Calculated properties

GGA-PBE run on SnSiSe4 (Fmm2) finished: CBM effective mass = 0.41 m₀
GGA-PBE run on trigonal Mn3CdTe4 (P-3m1), collinear AFM, moments changing sign from one (10-10) plane to the next finished: ρ = 6.487 g/cm3, average nearest-neighbor distance ⟨d_NN⟩ = 2.890 Å
PET-MAD-S 1.6 (machine-learned potential) run on rhombohedral Zn4CdS3Se2 (R3m) finished: bulk modulus B_0 = 65 GPa
GGA-PBE run on Ca3PSb (Pmm2), -1.5% biaxial strain in the (010) plane finished: atomic volume = 34 Å3/atom